BiMg32Nb15O72 in P3, trigonal
functional: r2SCAN meta-GGA
net magnetic moment μ: 0.00 μ_B/atom

LaNiCuSn2 in P4/nmm, tetragonal
functional: r2SCAN meta-GGA
net magnetic moment μ: 0.00 μ_B/atom

La3Pd4Al7 in C2/m, monoclinic
functional: r2SCAN+rVV10
net magnetic moment μ: 0.00 μ_B/atom

Cu2HgIn2S5 in C222_1, orthorhombic
functional: HSE06+D3
net magnetic moment μ: 0.00 μ_B/atom